Computed values

crystal  symmetry  theory  remark  result
Pd<sub>3</sub>Sr<sub>2</sub>P<sub>3</sub>  Immm  HSE06 with spin–orbit coupling  -  undoped carriers of each sign (300 K) 3.7e+21 per cm³; undoped carriers of each sign (600 K) 3.7e+21 per cm³; undoped carriers of each sign (900 K) 3.8e+21 per cm³
Tc<sub>2</sub>P<sub>3</sub>  C2/m  r²SCAN with spin–orbit coupling  The undoped crystal's own electrons and holes change the coefficient by 10 μV/K or more up to 10²¹ per cm³ at 300 K, up to 10²¹ at 600 K and up to 10²¹ at 900 K, and the second set's often at heavier doping and lower temperature too. Those values hang on the overlap, and on giving electrons and holes the same relaxation time. r2SCAN can close a real gap. HSE06 gives these bands no gap  undoped carriers of each sign (300 K) 5.1e+21 per cm³; undoped carriers of each sign (600 K) 5.1e+21 per cm³; undoped carriers of each sign (900 K) 5.2e+21 per cm³
BaMoON2  C2221  HSE06 with spin–orbit coupling  -  undoped carriers of each sign (900 K) 2.8e+15 per cm³
Ba<sub>5</sub>As<sub>2</sub>O<sub>2</sub>  Ima2  r²SCAN with spin–orbit coupling  -  undoped carriers of each sign (900 K) 2.6e+16 per cm³
AgCuZnSnSe4  I-4  r²SCAN with spin–orbit coupling  The undoped crystal's own electrons and holes change the coefficient by 10 μV/K or more up to 10¹⁸ per cm³ at 300 K, up to 10¹⁹ at 600 K and up to 10²⁰ at 900 K, and the second set's often at heavier doping and lower temperature too. Those values, of which some even have their sign reversed, hang on the gap, and on giving electrons and holes the same relaxation time. r2SCAN usually makes a gap too narrow. HSE06 gives these bands a gap of 0.75 eV  undoped carriers of each sign (300 K) 2.3e+17 per cm³; undoped carriers of each sign (600 K) 2.5e+18 per cm³; undoped carriers of each sign (900 K) 1e+19 per cm³
SnMgTm  I4/mmm  hybrid DFT (HSE06)  -  undoped carriers of each sign (300 K) 2.2e+21 per cm³; undoped carriers of each sign (600 K) 2.2e+21 per cm³; undoped carriers of each sign (900 K) 2.2e+21 per cm³
CuPS<sub>3</sub>  P4<sub>2</sub>/mnm  r²SCAN with spin–orbit coupling  The undoped crystal's own electrons and holes change the coefficient by 10 μV/K or more up to 10¹⁸ per cm³ at 900 K, and the second set's often at heavier doping and lower temperature too. Those values hang on the gap, and on giving electrons and holes the same relaxation time. r2SCAN usually makes a gap too narrow. HSE06 gives these bands a gap of 2.23 eV  undoped carriers of each sign (900 K) 1.6e+17 per cm³
NiP  Pbca  r²SCAN with spin–orbit coupling  The undoped crystal's own electrons and holes change the coefficient by 10 μV/K or more up to 10²¹ per cm³ at 300 K, up to 10²¹ at 600 K and up to 10²¹ at 900 K, and the second set's often at heavier doping and lower temperature too. Those values, of which some even have their sign reversed, hang on the overlap, and on giving electrons and holes the same relaxation time. r2SCAN can close a real gap. HSE06 gives these bands no gap  undoped carriers of each sign (300 K) 1.4e+21 per cm³; undoped carriers of each sign (600 K) 1.6e+21 per cm³; undoped carriers of each sign (900 K) 1.9e+21 per cm³
Cu2HfTe3  C2/m  HSE06 with spin–orbit coupling  -  undoped carriers of each sign (300 K) 5.4e+15 per cm³; undoped carriers of each sign (600 K) 7.8e+17 per cm³; undoped carriers of each sign (900 K) 5.5e+18 per cm³
HfSnS3  Pnma  HSE06 with spin–orbit coupling  -  undoped carriers of each sign (900 K) 4.8e+15 per cm³
MgBiO<sub>3</sub>  R3  r²SCAN with spin–orbit coupling  The undoped crystal's own electrons and holes change the coefficient by 10 μV/K or more up to 10¹⁸ per cm³ at 900 K, and the second set's often at heavier doping and lower temperature too. Those values hang on the gap, and on giving electrons and holes the same relaxation time. r2SCAN usually makes a gap too narrow. HSE06 gives these bands a gap of 1.97 eV  undoped carriers of each sign (900 K) 2.1e+17 per cm³
Nb<sub>2</sub>S<sub>9</sub>  P-1  r²SCAN with spin–orbit coupling  The undoped crystal's own electrons and holes change the coefficient by 10 μV/K or more up to 10¹⁸ per cm³ at 900 K, and the second set's often at heavier doping and lower temperature too. Those values hang on the gap, and on giving electrons and holes the same relaxation time. r2SCAN usually makes a gap too narrow. HSE06 gives these bands a gap of 2.04 eV  undoped carriers of each sign (600 K) 1.3e+15 per cm³; undoped carriers of each sign (900 K) 1.9e+17 per cm³
Mg<sub>2</sub>SrAs<sub>2</sub>  P-3m1  HSE06 with spin–orbit coupling  -  undoped carriers of each sign (900 K) 1.1e+15 per cm³
Hf<sub>4</sub>Ba<sub>5</sub>S<sub>13</sub>  I4/mmm  HSE06 with spin–orbit coupling  -  undoped carriers of each sign (900 K) 2.6e+16 per cm³
ordered In<sub>0.75</sub>Al<sub>0.25</sub>As  P-43m  r²SCAN with spin–orbit coupling  The undoped crystal's own electrons and holes change the coefficient by 10 μV/K or more up to 10¹⁸ per cm³ at 900 K, and the second set's often at heavier doping and lower temperature too. Those values hang on the gap, and on giving electrons and holes the same relaxation time. r2SCAN usually makes a gap too narrow. HSE06 gives these bands a gap of 0.93 eV  undoped carriers of each sign (600 K) 1.4e+16 per cm³; undoped carriers of each sign (900 K) 2.5e+17 per cm³
Sb<sub>2</sub>Se<sub>2</sub>S  R3m  HSE06 with spin–orbit coupling  -  undoped carriers of each sign (300 K) 1.4e+14 per cm³; undoped carriers of each sign (600 K) 1.1e+17 per cm³; undoped carriers of each sign (900 K) 1.6e+18 per cm³
tetraindium triselenide (In<sub>4</sub>Se<sub>3</sub>)  Pnnm  HSE06 with spin–orbit coupling  -  undoped carriers of each sign (300 K) 4.7e+13 per cm³; undoped carriers of each sign (600 K) 3.9e+16 per cm³; undoped carriers of each sign (900 K) 5.4e+17 per cm³
Ru<sub>3</sub>Y<sub>2</sub>Ge<sub>5</sub>  Ibam  r²SCAN with spin–orbit coupling  The undoped crystal's own electrons and holes change the coefficient by 10 μV/K or more up to 10²⁰ per cm³ at 300 K, up to 10²¹ at 600 K and up to 10²¹ at 900 K, and the second set's often at heavier doping and lower temperature too. Those values hang on the overlap, and on giving electrons and holes the same relaxation time. HSE06 gives these bands no gap  undoped carriers of each sign (300 K) 1.9e+20 per cm³; undoped carriers of each sign (600 K) 3.6e+20 per cm³; undoped carriers of each sign (900 K) 6.2e+20 per cm³
CaSn2S3  I4/mmm  HSE06 with spin–orbit coupling  -  undoped carriers of each sign (300 K) 1.5e+15 per cm³; undoped carriers of each sign (600 K) 4e+17 per cm³; undoped carriers of each sign (900 K) 3.3e+18 per cm³
Ga2Te2Se  Cc  HSE06 with spin–orbit coupling  -  undoped carriers of each sign (900 K) 1.4e+15 per cm³
PrLiGe  P-62m  r²SCAN with spin–orbit coupling  The undoped crystal's own electrons and holes change the coefficient by 10 μV/K or more up to 10²⁰ per cm³ at 300 K, up to 10²⁰ at 600 K and up to 10²¹ at 900 K, and the second set's often at heavier doping and lower temperature too. Those values, of which some even have their sign reversed, hang on the overlap, and on giving electrons and holes the same relaxation time. r2SCAN can close a real gap. In the DFT code and without spin-orbit coupling, HSE06 gives these bands no gap  undoped carriers of each sign (300 K) 1e+19 per cm³; undoped carriers of each sign (600 K) 4e+19 per cm³; undoped carriers of each sign (900 K) 1e+20 per cm³
ReTeS  F-43m  HSE06 with spin–orbit coupling  -  undoped carriers of each sign (300 K) 4.3e+15 per cm³; undoped carriers of each sign (600 K) 9.8e+17 per cm³; undoped carriers of each sign (900 K) 9.5e+18 per cm³
CoPdP  P4/nmm  r²SCAN with spin–orbit coupling  The undoped crystal's own electrons and holes change the coefficient by 10 μV/K or more up to 10²¹ per cm³ at 300 K, up to 10²¹ at 600 K and up to 10²¹ at 900 K, and the second set's often at heavier doping and lower temperature too. Those values, of which some even have their sign reversed, hang on the overlap, and on giving electrons and holes the same relaxation time. r2SCAN can close a real gap. HSE06 gives these bands no gap  undoped carriers of each sign (300 K) 9.9e+20 per cm³; undoped carriers of each sign (600 K) 1.1e+21 per cm³; undoped carriers of each sign (900 K) 1.4e+21 per cm³
rubidium-intercalated graphite (RbC<sub>8</sub>)  -  r²SCAN with spin–orbit coupling  The undoped crystal's own electrons and holes change the coefficient by 10 μV/K or more up to 10²¹ per cm³ at 300 K, up to 10²¹ at 600 K and up to 10²¹ at 900 K, and the second set's often at heavier doping and lower temperature too. Those values, of which some even have their sign reversed, hang on the overlap, and on giving electrons and holes the same relaxation time. r2SCAN can close a real gap. HSE06 gives these bands no gap  undoped carriers of each sign (300 K) 3.3e+21 per cm³; undoped carriers of each sign (600 K) 3.3e+21 per cm³; undoped carriers of each sign (900 K) 3.4e+21 per cm³
Bi<sub>2</sub>PdFeZr<sub>2</sub>  I-42d  HSE06 with spin–orbit coupling  -  undoped carriers of each sign (600 K) 1.5e+16 per cm³; undoped carriers of each sign (900 K) 7.8e+17 per cm³
Ca<sub>2</sub>Sr<sub>2</sub>As<sub>2</sub>O  I4/mmm  HSE06 with spin–orbit coupling  -  undoped carriers of each sign (900 K) 1.6e+15 per cm³
RhSc<sub>3</sub>C<sub>4</sub>  C2/m  r²SCAN with spin–orbit coupling  The undoped crystal's own electrons and holes change the coefficient by 10 μV/K or more up to 10²¹ per cm³ at 300 K, up to 10²¹ at 600 K and up to 10²¹ at 900 K, and the second set's often at heavier doping and lower temperature too. Those values hang on the overlap, and on giving electrons and holes the same relaxation time. r2SCAN can close a real gap  undoped carriers of each sign (300 K) 6.7e+20 per cm³; undoped carriers of each sign (600 K) 8.6e+20 per cm³; undoped carriers of each sign (900 K) 1.1e+21 per cm³
InMgSm  P-62m  hybrid DFT (HSE06)  -  undoped carriers of each sign (300 K) 2.5e+20 per cm³; undoped carriers of each sign (600 K) 2.8e+20 per cm³; undoped carriers of each sign (900 K) 3.5e+20 per cm³
MgBi<sub>4</sub>O<sub>8</sub>  P-1  HSE06 with spin–orbit coupling  -  undoped carriers of each sign (900 K) 8.5e+15 per cm³
AsSeS  C2/m  r²SCAN with spin–orbit coupling  The undoped crystal's own electrons and holes change the coefficient by 10 μV/K or more up to 10¹⁹ per cm³ at 600 K and up to 10²⁰ at 900 K, and the second set's often at heavier doping and lower temperature too. Those values, of which some even have their sign reversed, hang on the gap, and on giving electrons and holes the same relaxation time. r2SCAN usually makes a gap too narrow. HSE06 gives these bands a gap of 0.69 eV  undoped carriers of each sign (300 K) 4e+16 per cm³; undoped carriers of each sign (600 K) 3.5e+18 per cm³; undoped carriers of each sign (900 K) 2.1e+19 per cm³
Pt5GaP  P4/mmm  r²SCAN with spin–orbit coupling  The undoped crystal's own electrons and holes change the coefficient by 10 μV/K or more up to 10²⁰ per cm³ at 300 K, up to 10²¹ at 600 K and up to 10²¹ at 900 K, and the second set's often at heavier doping and lower temperature too. Those values, of which some even have their sign reversed, hang on the overlap, and on giving electrons and holes the same relaxation time. r2SCAN can close a real gap. HSE06 gives these bands no gap  undoped carriers of each sign (300 K) 1.2e+21 per cm³; undoped carriers of each sign (600 K) 1.3e+21 per cm³; undoped carriers of each sign (900 K) 1.4e+21 per cm³
half-Heusler BiIrHf  F-43m  HSE06 with spin–orbit coupling  -  undoped carriers of each sign (300 K) 1.1e+18 per cm³; undoped carriers of each sign (600 K) 4.9e+18 per cm³; undoped carriers of each sign (900 K) 1.2e+19 per cm³